GGA-PBEsol predicts that C substituting for Pb in alpha-PbO2 [Pbcn] (1 in 8) has a substitution energy of 2.60 eV.

HSE gives a CZr2(11-20) slab [R-3m, no. 166] (6.6 Å thick film) (remark: doubtful: it includes the strain energy of another functional's geometry) a surface energy of 2.64 J/m2.